Calculated properties

| Crystal | Symmetry | Case | Functional | RI at 589 nm (incl. excitons) | experiment |
|---|---|---|---|---|---|
| wurtzite GaN | P63mc | +2.4% uniaxial strain along [1-100], other dimensions held | HSE06+BSE | 2.504 | unstrained GaN (wurtzite, P63mc): refractive index = 2.33 (visible range) |
| tetragonal SrNbNO2 | I4cm | - | HSE06+BSE | 2.382 | - |
| orthorhombic ordered Ba0.5Ca0.5HfO3 | Imm2 | on the lattice of SrCaHf2O6 | G0W0+BSE | 2.151 | - |